Computed values

| crystal | symmetry | system | method | remark | top zone-centre optical mode [cm^-1] |
|---|---|---|---|---|---|
| Al7P6As | R3m | - | LDA | without LO-TO splitting | 485 |
| TiSiC2 | P3m1 | - | PBEsol | without LO-TO splitting | 721 |
| BaHg | Pm-3m | (001) in-plane biaxial strain of +2% | PBE | without LO-TO splitting | 63 |
| NaV4BiO8 | R3m | - | SevenNet-0 (machine-learned potential) | doubtful: it relaxed to a cell whose proportions differ from the given one's by over 8%; without LO-TO splitting | 611 |
| 1T-GeSe2 | - | cell parameters taken from SnSe2 | optB88-vdW | without LO-TO splitting | 233 |
| NiAg3 | I4/mmm | - | MACE-MPA-0 (machine-learned potential) | without LO-TO splitting | 172 |
| ordered NaMg0.5Cd0.5 | P6_3/mmc | - | LDA | without LO-TO splitting | 205 |
| elpasolite Cs2LiYCl6 | - | - | PBE | without LO-TO splitting | 267 |